| formula | theory | remark | E_f (vs. CH4(g), H2(g)) [eV] |
|---|---|---|---|
| CH2(ads) on the mixed Mo–Si termination of tetragonal MoSi2(110) | optB88-vdW//rev-vdW-DF2 | the same calculation in rev-vdW-DF2 missed its lab check | 0.62 |